Computed values

formula, symmetry, case, method, remark, result
PSeBr, #160, -, SOGGA, -, hole effective mass (harmonic mean over directions) 0.527 m_0
Cs2MoCl5, P4/mmm, -, r²SCAN, not the ground state; doubtful, hole effective mass (harmonic mean over directions) 2.343 m_0
Cs3Au2I, Immm, -, r²SCAN, doubtful, hole effective mass (harmonic mean over directions) 1.265 m_0
Tl2LiYI6, Fm-3m, -, LDA, doubtful, hole effective mass (harmonic mean over directions) 0.804 m_0
SrZnOS, #186, -, r²SCAN, -, hole effective mass (harmonic mean over directions) 0.625 m_0
NaScS2, R3m, -, PBEsol, -, hole effective mass (harmonic mean over directions) 0.488 m_0; G_Hill 29.29 GPa; Young's modulus E in the Hill approximation 74.70 GPa; C11 116.1 GPa; C12 34.44 GPa
CdZn2Te3, #20, -, LMBJ, -, hole effective mass (harmonic mean over directions) 0.310 m_0
LaSb2O4Br, #123, -, PBEsol, -, hole effective mass (harmonic mean over directions) 0.704 m_0; G_Hill 37.19 GPa; Young's modulus E in the Hill approximation 95.39 GPa; C11 168.1 GPa; C12 79.73 GPa
Ca2InSbO6, C2/m, -, r²SCAN, -, hole effective mass (harmonic mean over directions) 1.677 m_0
Cs3NbSe3Te, #160, -, r²SCAN, -, hole effective mass (harmonic mean over directions) 1.794 m_0; ω_max(Γ) of the simulation cell 316.9 1/cm
InAl4Sb3As2, R3m, -, PBEsol, -, hole effective mass (harmonic mean over directions) 0.153 m_0
Cs2InGaSe4, #5, -, r²SCAN, -, hole effective mass (harmonic mean over directions) 1.475 m_0; ω_max(Γ) of the simulation cell 263.6 1/cm; formation energy referenced to the C2/c phases of CsGaSe2 and CsInSe2 4.782 meV/atom
Cs2LiAlCl6, #225, -, r²SCAN, doubtful, hole effective mass (harmonic mean over directions) 1.519 m_0
ScNbO4, #30, -, r²SCAN, doubtful, hole effective mass (harmonic mean over directions) 3.154 m_0
Cu2ZnCdV2O8, #12, -, r²SCAN+D3(BJ), -, hole effective mass (harmonic mean over directions) 1.753 m_0; ω_max(Γ) of the simulation cell 847.3 1/cm; formation energy referenced to the Cmcm phases of CuCdVO4 and CuZnVO4 0.106 meV/atom
Mg3Ga2O6, #160, -, PBEsol, doubtful, hole effective mass (harmonic mean over directions) 2.649 m_0
CrAlH6, #148, -, mBJ, doubtful, hole effective mass (harmonic mean over directions) 3.432 m_0
ZnCd3Te3S, Cm, -, r²SCAN+D3(BJ)-ATM, -, hole effective mass (harmonic mean over directions) 0.247 m_0
Rb4SeTe, #123, -, mBJ, doubtful, hole effective mass (harmonic mean over directions) 3.972 m_0
Li2SnGeS4, #8, -, r²SCAN, doubtful, hole effective mass (harmonic mean over directions) 0.673 m_0
Na2In2TeSe3, #5, -, PBEsol, -, hole effective mass (harmonic mean over directions) 0.443 m_0; G_Hill 6.27 GPa; Young's modulus E in the Hill approximation 17.20 GPa; νH 0.371; longitudinal sound velocity vl (polycrystalline) 2.695 km s⁻¹
MgCd2Zn5O8, #156, -, AK13, -, hole effective mass (harmonic mean over directions) 1.126 m_0
Al4SbPBi2, #82, -, PBEsol, -, hole effective mass (harmonic mean over directions) 0.150 m_0
Sc2NaCuO4, #166, "m/n superlattice, m = 1, n = 1", PBEsol, doubtful, hole effective mass (harmonic mean over directions) 5.631 m_0
Ga2STe2, #9, -, r²SCAN, -, hole effective mass (harmonic mean over directions) 0.463 m_0; ω_max(Γ) of the simulation cell 373.1 1/cm
BaLaF5, #15, -, HSE06, doubtful, hole effective mass (harmonic mean over directions) 2.352 m_0
GeSn2SiO8, #35, -, MS0, -, hole effective mass (harmonic mean over directions) 1.519 m_0
InAl2NP2, #119, -, mBJ, doubtful, hole effective mass (harmonic mean over directions) 0.352 m_0
Sr2Al4Te5Se3, #1, -, r²SCAN, -, hole effective mass (harmonic mean over directions) 0.655 m_0; G_Hill 16.11 GPa; Young's modulus E in the Hill approximation 40.46 GPa; ω_max(Γ) of the simulation cell 400.1 1/cm; formation energy referenced to the P4/nbm phases of SrAl2Te4 and SrAl2Se4 18.87 meV/atom; νH 0.256
ScAuO2, #194, "(0001) plane strained biaxially by +1%, remaining dimensions unchanged", PBEsol, -, hole effective mass (harmonic mean over directions) 0.647 m_0; total energy per atom referenced to zero strain 2.175 meV/atom; mean biaxial stress (tension positive) 2.746 GPa
Cd4SrO5, #87, -, AM05, -, hole effective mass (harmonic mean over directions) 1.227 m_0
AlNbO4, #13, -, BLYP, doubtful, hole effective mass (harmonic mean over directions) 1.436 m_0